orthorhombic MnNi5 [Cmmm, #65]; PBEsol+DMFT; maximum long-time d-shell magnetic moment in the paramagnetic phase 3.484 μB; max. instantaneous d moment 3.656 μB
1T-Se2Ti, +3.6% [11-20] uniaxial strain; PBEsol+DMFT; maximum long-time d-shell magnetic moment in the paramagnetic phase 0.038 μB; max. instantaneous d moment 1.464 μB; quasiparticle mass renormalization 1.096